First-principles data

1. Li6Nb4Mn5H30 (I-4): r2SCAN mass density 4.02 g/cm3, E_compound − E_competing phases 9 meV per atom, cohesive energy per atom 2.92 eV per atom, density of states at the Fermi level 0.08 per eV per atom
2. α-cristobalite SiO2 (P41212), (101) surface: r2SCAN valence band maximum below the vacuum level 8.11 eV; vs experimental value: SiO2 (amorphous): ionisation energy 9.4 eV